Task: estimate the HSE06 hybrid DFT result for the (010) surface of CaBi2O4 (C2/m) (8.8 Å film).
Answer: ionisation energy 5.5 eV